formula & case & method & remark & result \\
\hline
the reaction O2* → 2 O* on Ru(10-15) precovered with 1.2 dmpd per nm² & 1.69 nm² cell, dmpd: 2,4-dimethylpentadienyl & r2SCAN+rVV10//rev-vdW-DF2 & the same calculation in rev-vdW-DF2 missed its lab check on clean surfaces' barriers; an adsorbed state may be short-lived; it may split as it lands & activation energy from the adsorbed reactant 0.05 eV \\
conversion of adsorbed NH$_3$ to adsorbed NH$_2$ plus adsorbed hydrogen on Rh(211) covered beforehand by 1.7 hfac per nm² & 1.78 nm² cell, hfac: hexafluoroacetylacetonate & RPBE//rev-vdW-DF2 & the layer has a lower arrangement that the search missed; the search may have missed a lower arrangement of the layer & activation energy from the adsorbed reactant 1.20 eV; reverse reaction barrier with respect to separately adsorbed products 1.19 eV \\
surface reaction HCOOH_ads → COOH_ads + H_ads on Mo(110) with 5.3 × 10¹⁴ cm⁻² of preadsorbed I & lateral cell area: 1.12 nm² & RPBE//rev-vdW-DF2 & the barrier may be too high, as the path starts above the reactants' lowest state; the layer rearranges into a higher form than its reference, and a lower one may exist; the reactant is unbound in this method, so this means little & activation energy from the adsorbed reactant 0.23 eV \\
surface reaction CH$_2$C(N)NC_ads → CH$_2$CN_ads + CN_ads at the Al/Ru-terminated (110) surface of RuAl & - & rev-vdW-DF2 & this method missed its lab check & activation energy from the adsorbed reactant 0.96 eV \\
carbon-depositing step CCCHCHCC* → CCHCHCC* + C* on the (100) face of iridium & - & rev-vdW-DF2 & this method missed its lab check & activation energy from the adsorbed reactant 1.39 eV \\